Simulation summary

- Ti5Si3 (P63/mcm, no. 193), interstitial fluorine diffusion, along [001], the fastest diffusion direction, p(HF) = p(H2) = 1 bar, assuming a dilute solution and no compound formation: r2SCAN+rVV10 + harmonic transition-state theory on rescaled r2SCAN geometries and vibrations (remark: not checked against measurements; beyond the dilute limit, so only a formal value) common logarithm of the permeability coefficient in atoms per metre per second at 100 °C 12.6, common logarithm of the permeability coefficient in atoms per metre per second at 400 °C 14.6, common logarithm of the permeability coefficient in atoms per metre per second at 800 °C 15.6
- the gas-phase ligand exchange SiH2Cl2 + SiH4 → SiH3Cl + SiH3Cl: PBE0-D3(BJ)//ωB97X-D3(BJ) (remark: not checked against measurements) ΔH_rxn at 298 K 7.8 kJ mol⁻¹